Computed values

Ca5MnN5 [Pbcm] / r2SCAN / avg. Bader charge (Ca) 1.43 e / avg. Bader charge (Mn) 1.51 e / avg. Bader charge (N) -1.73 e
Y6RhAl2 [P-62m] / r2SCAN / interband contribution to ε2 at 0.5 eV 47 / interband contribution to ε2 at 0.75 eV 38 / interband contribution to ε2 at 1 eV 32 / interband contribution to ε2 at 1.25 eV 23 / interband contribution to ε2 at 1.5 eV 18 / interband contribution to ε2 at 2 eV 13
MnCoB3 [Cmcm] / r2SCAN / Fermi-level DOS projected onto Mn 3d orbitals (per eV per Mn atom) 0.46 / Fermi-level DOS projected onto Co 3d orbitals (per eV per Co atom) 0.63 / Fermi-level DOS projected onto B 2p orbitals (per eV per B atom) 0.11
IrPCl2 [P3m1] / r²SCAN+rVV10 / shear elastic modulus 21.0 GPa / Young's modulus 54.5 GPa / Poisson's ratio 0.30 / ρ_calc 6.09 g/cm³ / bulk modulus of elasticity 37.1 GPa / A^U 5.9